Simulation summary

Crystal; Symmetry; System; Theory; Surface energy per unit area [J/m2]
GeSc₂Se₂Te₂(010) surface; Imm2, no. 44; 8.5-Å-thick slab; PET-OMAD-S (machine-learned potential); 0.33